DFT results

CsSi [Cmcm]
functional: AM05
DOS within ~0.2 eV of EF: 0.580 states/eV per atom
⟨vF⟩: 3.275 10⁵ m/s

CaMg2, (10-10)-oriented film, about 11 Å thick, with strontium in place of the outermost calcium
functional: PBE
remark: doubtful
DOS within ~0.2 eV of EF: 0.839 states/eV per atom